ScCu2Zn (P6_3/mmc); r2SCAN; density of states at the Fermi energy 0.61 per eV per atom
La3NiAl (P42/mnm); r2SCAN; density of states at the Fermi energy 0.82 per eV per atom
SrCu2SbAs (P4/nmm); r2SCAN; density of states at the Fermi energy 0.35 per eV per atom
InGa5 (P4/mmm); r2SCAN; density of states at the Fermi energy 0.38 per eV per atom